Calculated properties

compound, symmetry, system, functional, remark, result
the gas-phase reaction InMe2(OMe) → InMe2 + OMe, -, -, r²SCAN-D4//PBE0-D3(BJ), not checked against measurements, bond-breaking enthalpy at 298 K 307.3 kJ mol⁻¹
C (carbon), Fd-3m, "shear displacement of 1/2[1-10] across the (111) slip plane, shuffle-type slip, 2×10²⁰ e⁻/cm³ of free carriers", DFT-r2SCAN, -, slip vector magnitude 2.517 Å
m-hafnia, -, "Fe_{Hf} defect, charge +1, spin 5/2, about C1 symmetry, nucleus: O with 1 Fe at 1.87 Å and 2 Hf at 2.09 to 2.10 Å, 1.87 Å from the atom with the most spin", DFT-HSE06, -, "¹⁷O hyperfine coupling (Axx + Ayy + Azz)/3 -3.05 MHz; axial component of the ¹⁷O hyperfine tensor, (A∥ − A_iso)/2 4.02 MHz; ¹⁷O nuclear quadrupole coupling e²Qq/h -5.86 MHz; asymmetry parameter η 0.16; integrated spin magnetization in the atom's Voronoi volume -0.024 electrons; PAW-sphere s spin population of the atom 0.001 electrons"
ZB indium phosphide, -, "Ru_{In} defect, net charge +1 e", DFT-HSE06, "from a small supercell, whose images affect the defect strongly", Ru self-force constant (same in all directions) 17.2 eV/Å²